| crystal | symmetry | method | result |
|---|---|---|---|
| LaYCu<sub>10</sub> | Pmmm | r2SCAN | per-atom electron population of the occupied Cu(3d) states 9.7; centre of gravity of the occupied Cu 3d states with respect to the Fermi energy -3.23 eV |
| C<sub>18</sub>H<sub>20</sub>MnN<sub>4</sub>O<sub>6</sub>S<sub>2</sub> | P-1 | r2SCAN+rVV10 | per-atom electron population of the occupied C(2p) states 2.5; barycentre of the filled part of the C 2p band referenced to the valence band edge E<sub>v</sub> -6.45 eV; per-atom electron population of the occupied O(2p) states 4.8; barycentre of the filled part of the O 2p band referenced to the valence band edge E<sub>v</sub> -5.01 eV; per-atom electron population of the occupied S(3p) states 4.3; barycentre of the filled part of the S 3p band referenced to the valence band edge E<sub>v</sub> -2.97 eV |